{"compound": "C (interstitial) at the (111) Al3Sc // (0001) Ti coincidence interface", "system": "area per solute 0.87 nm², surface cell ratio 1:4, relative rotation 0°, residual Ti strain -1.6% / -1.6%", "method": "r2SCAN meta-GGA", "remark": "not checked against measurements; an idealized interface, with no sites tried inside the Ti; a lower, rearranged form isn't counted; the conductor would break within itself first", "free-surface segregation energy from an interstitial site in bulk Al3Sc (negative if bound) (solute on the Ti fracture surface) [eV]": -1.30}
{"compound": "interstitial O at the Al3Sc(111)/Ta-terminated WC-type TaN(0001) interface", "system": "1 solute per 0.87 nm², 1:4 surface unit cell match, twist angle 0°, TaN strain -1.6% and -1.6%", "method": "r2SCAN meta-GGA", "remark": "not checked against measurements; an idealized interface, with no sites tried inside the TaN; the host has moments that may be an artifact; the conductor would break within itself first", "surface segregation energy of an interstitial solute from bulk Al3Sc onto the Al3Sc fracture surface (< 0 when bound) [eV]": -1.68}